Simulation summary

## amorphous SiO2 surface carrying 4.1 × 10¹⁴ OH/cm², band of the C-C stretch of CH bonded to two C and Ru (the lower in wavenumber of 2 such; one mode per cell) at the reacting site before the step O-H* + O-Ru(C5H5)* → (O)2Ru* + CpH (earlier: RuCp2 binds at O-H and loses Cp as CpH), 1.5 nm² per periodic cell
DFT (PBEsol) results
remark: such values missed their lab check in r2SCAN+rVV10; one small patch, and a learned potential made the glass
harmonic wavenumber: 1107 cm-1